Calculations on Pr5Sn4 (space group Pnma) with r2SCAN yield a net moment without 4f moments of 0.63 μB per formula unit, a magnetisation without 4f moments of 0.025 T and a spin polarisation at Fermi level percent without 4f moments of -27.